DFT results

Task: estimate the DFT (PBEsol) result for Cd2Zn3SSe4 in R3m.
Answer: formation enthalpy -0.6 eV per atom

Task: estimate the BEEF-vdW result for YReCo4 in F-43m.
Answer: formation enthalpy 0.1 eV per atom

Q: What does DFT (PBEsol) give for Na2MnS2 in Ibam (remark: not the ground state)?
A: The formation enthalpy is -0.9 eV per atom.

Q: What does PET-MAD-S 1.6 (machine-learned potential) give for CaNbS3 in Pm-3m?
A: The formation enthalpy is -1.4 eV per atom.

Task: estimate the r2SCAN meta-GGA result for TaAu2Cu in P4/mmm, No. 123.
Answer: formation enthalpy -0.1 eV per atom

Q: What does DFT-LDA give for TiNi3SiGe in P-6m2, No. 187?
A: The formation enthalpy is -0.3 eV per atom.

Q: What does HSE06 hybrid DFT give for Fe2Co3Al in C2/m, No. 12?
A: The formation enthalpy is -0.4 eV per atom.

Task: estimate the mBEEF result for Sc2CoAs in Amm2, No. 38 (remark: doubtful: it includes the strain energy of another functional's geometry).
Answer: formation enthalpy -0.8 eV per atom

Task: estimate the HSE06 hybrid DFT result for Cs2PbZn2S4 in C2/m, No. 12 (remark: doubtful: it includes the strain energy of another functional's geometry).
Answer: formation enthalpy -1.0 eV per atom

Task: estimate the rev-vdW-DF2 result for SnSiS2Se2 in C2/m.
Answer: formation enthalpy -0.4 eV per atom

Q: What does PET-OMat-S (machine-learned potential) give for Lu6NiIn2 in P-62m?
A: The formation enthalpy is -0.3 eV per atom.

Task: estimate the r2SCAN meta-GGA result for Ta3In2Se6 in R32, No. 155.
Answer: formation enthalpy -0.8 eV per atom

Task: estimate the DFT-LDA result for Cs3GaF6 in I4/mmm, No. 139.
Answer: formation enthalpy -2.9 eV per atom

Task: estimate the r²SCAN+D3(BJ) result for alpha-ThSi2-type LaSi2.
Answer: formation enthalpy -0.7 eV per atom
When it is measured, the formation enthalpy is -44.4 kcal/mol (298 K).

Task: estimate the MACE-MPA-0 (machine-learned potential) result for Hf3Ru2Ni in I4/mmm, No. 139 (I4/mmm order with 67% unlike pairs).
Answer: formation enthalpy -0.6 eV per atom

Task: estimate the DFT-LDA result for Ga2SeS in P-3m1, No. 164.
Answer: formation enthalpy -0.6 eV per atom